Task: estimate the BLYP result for triclinic CoNiAl12 in P-1 (remark: doubtful: it includes the strain energy of another functional's geometry).
Answer: mixing energy relative to NiAl6 and CoAl6 in the C2/m structure -0.772 meV per atom